DFT results

r2SCAN on HSE06 geometries run on monoclinic HfO2 (space group P21/c), C on O's site next to Lu on Hf's site, charge +2, spin 1/2, on the O site with 3 Hf at a mean 2.08 Å, about C1 symmetry, nucleus: O with 4 Hf at 2.12 to 2.28 Å, 2.56 Å from the atom with the most spin (remark: in a test radical the isotropic part was over 25% off the all-electron value) finished: isotropic ¹⁷O HFCC = -11.3 MHz, ¹⁷O anisotropic hfi parameter (A∥ − a)/2 = -2.91 MHz